Calculated properties

| Compound | Symmetry | System | Functional | Remark | Result |
|---|---|---|---|---|---|
| wurtzite AlN with Si on 6.25% of the cation sites and compensating vacancies on 2.08% of the cation sites | - | stress-free, one quasi-random Al44Si3N48 cell | r2SCAN+rVV10 | - | piezoelectrically stiffened longitudinal sound velocity along the c axis 11.09 km s⁻¹ |
| monoclinic HfO<sub>2</sub> | - | substitutional vanadium impurity at the hafnium site, net spin 1 μB at charge +2 and 0 μB at charge +1 | r2SCAN meta-GGA | the same atoms are lower as another defect; one charge would lose its carrier to a band; from an extrapolated curve; such values missed their lab check | Franck–Condon shift d<sub>FC</sub> in charge state +2, from the geometry of charge state +1 0.84 eV; Huang–Rhys S of the final charge state +2 after a vertical transition at the geometry of charge state +1 28 |
| dissociative electron capture by PtS yielding Pt⁻ + S in the gas phase | - | - | PBE0-D3(BJ)//ωB97X-D3(BJ) | not checked against measurements; includes a large, rough spin-orbit shift | E<sub>th</sub> (thermochemical, 0 K) 2.12 eV |
| B2 CuBe | - | - | TASK | not checked against measurements | spin-summed Fermi surface area 48.2 Å⁻²; Fermi velocity averaged over the Fermi surface 13.3 ×10⁵ m/s; electronic density of states at the Fermi energy, N(E<sub>F</sub>) 0.216 states/(eV atom) |
| Al(C<sub>2</sub>H<sub>5</sub>)I<sub>2</sub>_ads → Al(C<sub>2</sub>H<sub>5</sub>)I_ads + I_ads on aluminum-terminated theta-phase CuAl<sub>2</sub>(001) | - | - | harmonic transition-state theory on rev-vdW-DF2 | this method missed its lab check on barriers | lg(k<sub>fwd</sub>/s⁻¹) at 200 °C 10.9; lg(k<sub>fwd</sub>/s⁻¹) at 300 °C 11.3; lg(k<sub>fwd</sub>/s⁻¹) at 400 °C 11.5; log10 k<sub>b</sub> (s⁻¹ per site, unit coverages) at 300 °C 11.8; log10 of the probability of reaction per surface impingement from the gas at 300 °C 0.0 |
| RuAl intermetallic | Pm-3m | B<sub>i</sub> defect, most stable site, B next to 2 Al and 4 Ru | r2SCAN meta-GGA | - | shortest B-Al interatomic distance 1.97 angstrom; shortest B-Ru interatomic distance 2.05 angstrom; separation of the boron atom from the closest ideal B-neighboring aluminum lattice site 1.49 angstrom |
| dried a-SiO<sub>2</sub> with strained, exposed Si sites and 1.4 free OH/nm² | - | reaction SiCl4 → SiCl3* + Cl* (opening one of the surface's Si-O bonds), 1.45 nm² cell, gas at 10 Pa | transition-state theory on HSE06-D3(BJ)//r2SCAN+rVV10 | r2SCAN+rVV10 missed its lab check on sticking probabilities; one patch of a glass that a learned potential made; the product can fall back, so it assumes a further step that takes 1 s; the slab has a lower form | base-10 logarithm of the per-site net rate in s⁻¹ at 150 °C, assuming no competing reactions -1.4; base-10 logarithm of the per-site net rate in s⁻¹ at 250 °C, assuming no competing reactions -1.1; base-10 logarithm of the per-site net rate in s⁻¹ at 350 °C, assuming no competing reactions -1.6; base-10 logarithm of the per-site net rate in s⁻¹ at 450 °C, assuming no competing reactions -2.9 |
| the gas-phase reaction SEt → S + Et | - | - | PBE0-D3(BJ) | not checked against measurements | ΔH<sub>diss</sub>(298 K) of the bond 304.1 kJ/mol; entropy change of the reaction at 298 K and 1 bar 140 J/(mol K) |
| gaseous HOCO | - | name: hydroxyformyl radical | ωB97M-V//ωB97X-D3(BJ) | - | adiabatic IE 7.96 eV; electron affinity (adiabatic) 1.52 eV |
| amorphous InGaZnO4 of low density (5.53 g/cm³) | - | 24 Zn atoms, defect-free, quenched sample 7 | LAK on r2SCAN geometries | such values missed their lab check; a learned potential made the glass | ⁶⁷Zn C_Q magnitude averaged over all sites 22.7 MHz; mean zinc-67 quadrupolar coupling magnitude C_Q for the 21 atoms with 4 oxygen nearest neighbours 22.7 MHz; mean zinc-67 quadrupolar coupling magnitude C_Q for the 3 atoms with 5 oxygen nearest neighbours 22.5 MHz |
| reaction [HfF(OH)<sub>3</sub>(H<sub>2</sub>O)<sub>2</sub>] (distorted octahedral, S = 0) → [HfF(OH)<sub>3</sub>(H<sub>2</sub>O)] (trigonal bipyramidal, S = 0) in water | - | balanced by liquid water | r2SCAN-D4/SMD//B3LYP-D4 with no outer waters | not checked against measurements | standard-state Gibbs free energy change (25 °C) 18.2 kJ/mol |
| O-adsorbed Al(100) (θ = 12.6 O/nm², initially adsorbate-free surface) | - | removal of one surface atom as AlO(g), 1.27 nm² cell | RPBE//r2SCAN+rVV10 | not checked against measurements; a rebuilt layer, which a real surface needn't reach; an upper bound | ΔE<sub>rem</sub> (minimum over sites found, any ligands supplied by the surface) 5.36 eV |